Computed values

| Compound | Space group | System | Method | Remark | Result |
|---|---|---|---|---|---|
| cubic CaCu4In | F-43m | under uniaxial strain of +0.75% in the [001] direction | DFT-PBEsol | without LO-TO splitting | top optical phonon 259 cm-1 |
| tetragonal Pd5In | P4/mmm | - | hybrid DFT (HSE06) | - | volume 15.8 Å³/atom |
| trigonal GaIn2BAs4 | P3m1 | - | DFT-PBEsol | without LO-TO splitting | top optical phonon 579 cm-1 |
| tetragonal Sc3Ir2Zn | P4/mmm | - | HISS | - | computed band gap 0.00 eV |
| hexagonal YPd2Cd | P6_3/mmc | under an applied pressure of 9 GPa | DFT-PBEsol | - | density of states within about 0.2 eV of the Fermi level 0.474 states/eV per atom |
| tetragonal ZrTi2Si2 | P4/mbm | - | DFT (r2SCAN) | - | density 4.958 g/cm³; mean distance to the nearest neighbour 2.565 Å; lattice constant a 6.935 Å; lattice constant c 3.386 Å; mean distance from the Ti site to its 6 nearest neighbours 2.661 Å |
| monoclinic SbSe2 | C2/m | - | PET-MAD-S 1.6+D3(BJ) (machine-learned potential) | - | energy of formation -0.24 eV/atom |
| rhombohedral YInSe2 | R-3m | lattice parameters set to ScInSe2 values | DFT (r2SCAN) | - | computed smallest direct gap 1.475 eV |
| Ba2Sr2O3 | Cmm2 | - | DFT (LDA) | doubtful: the gap is so narrow that the bands may be inverted | hole mass (harmonic mean over directions) 0.721 m_e |
| tetragonal ordered In0.25Ga0.25Al0.5N | P-42m | under an applied pressure of 5 GPa | DFT (LDA) | - | computed band gap 2.21 eV |
| tetragonal ZrRh2Pd | P4/mmm | - | DFT-PBEsol | - | energy of formation -0.72 eV/atom |
| tetragonal Ba3Ti2S6 | I4/mmm | - | hybrid DFT (HSE06) | - | largest spin moment on one atom 0.783 μB |
| cubic TiS2 | Fd-3m | - | DFT-PBEsol | - | lowest optical phonon at the zone centre (negative if imaginary) 79.03 cm⁻¹ |
| monoclinic GdSiO | C2/m | under uniaxial strain of -2% in the [11-20] direction | DFT (r2SCAN) | - | highest zone-centre vibration of the computed cell 505.9 cm⁻¹; largest spin moment on one atom 6.901 μB; energy relative to the unstrained cell 3.853 meV/atom; uniaxial stress, positive in tension -3.474 GPa |
| rhombohedral CrGeF6 | R-3 | - | DFT-PBEsol | - | elastic Debye temperature 285.8 K |
| BeZn3STe3 | R3m | - | r²SCAN0 | - | computed band gap 3.06 eV |
| rhombohedral Na2RbRhCl6 | R3 | - | PET-OMat-S+D3(BJ) (machine-learned potential) | - | shear modulus (Hill average) 8.48 GPa; Young's modulus (Hill average) 21.99 GPa; elastic constant C11 31.99 GPa; elastic constant C12 15.90 GPa; elastic constant C13 12.94 GPa; elastic constant C33 20.19 GPa |
| trigonal NaRhSe2 | P-3m1 | - | DFT (r2SCAN) | - | mean electron mass 0.31 m_e |
| Ta2RhNiCu2Al2 | P-4m2 | - | hybrid DFT (HSE06) | - | volume 14.0 Å³/atom |
| L12 CrPd3 | - | under uniaxial strain of -1% in the [001] direction | DFT (LDA) | - | net moment 0.00 μB/atom |
| orthorhombic WRuNi2 | Cmmm | - | vdW-DF | - | computed band gap 0.00 eV |
| CsAuO2 | C2/m | - | DFT-PBEsol | - | lowest optical phonon at the zone centre (negative if imaginary) 48.85 cm⁻¹; onset of strong absorption (10 per μm) 2.990 eV; reflectance at 589 nm 18.45 %; refractive index at 589 nm 2.505; extinction coefficient at 589 nm 0.026; refractive index at 193 nm 1.800 |
| triclinic ordered Cu2ZnSnSe3.5S0.5 | P1 | under an applied pressure of 3 GPa | PET-MAD-S 1.6 (machine-learned potential) | without LO-TO splitting | top optical phonon 313 cm-1 |
| RbNbSe3 | Cmc21 | +1% biaxial strain in the (001) plane | DFT (r2SCAN) | without LO-TO splitting | top optical phonon 325 cm-1 |
| HfSnO4 | I41/amd | - | DFT (r2SCAN) | - | mean electronic relative permittivity 4.430; long-wavelength refractive index (mean over directions) 2.105; birefringence (extraordinary less ordinary index) 0.179 |
| tetragonal InGa2P2As | I-4m2 | +3.6% equibiaxial strain in (001) | PET-OMat-S (machine-learned potential) | - | volume 24.5 Å³/atom |
| trigonal Ba2Zn3 | P-3m1 | - | DFT (r2SCAN) | - | resistivity from phonons at 300 K (in the basal plane) 48.85 μΩ cm; resistivity from phonons at 300 K (along c) 120.5 μΩ cm; electron-phonon coupling constant λ 0.733; electrons' mean free path at 300 K 4.466 nm |
| trigonal Si2CGe | P3m1 | +0.8% equibiaxial strain in (0001) | vdW-DF3-opt1 | - | volume 15.4 Å³/atom |
| NaBaAgSnTe4 | I-4 | - | SCAN | doubtful: it includes the strain energy of another functional's geometry | energy of formation -0.79 eV/atom |
| orthorhombic FrAuS | Cmcm | - | DFT-PBEsol | without LO-TO splitting | top optical phonon 351 cm-1 |
| BaCaBi2O4I2 | Amm2 | +1% biaxial strain in the (001) plane | SevenNet-0 (machine-learned potential) | - | energy relative to the unstrained cell 1.435 meV/atom; mean in-plane stress, positive in tension 0.936 GPa |
| orthorhombic YGaO3 | Pcca | - | DFT (r2SCAN) | - | density 5.436 g/cm³; mean distance to the nearest neighbour 1.906 Å; lattice constant a 5.454 Å; lattice constant b 5.184 Å; lattice constant c 8.928 Å; mean distance from the Y site to its 4 nearest neighbours 2.245 Å |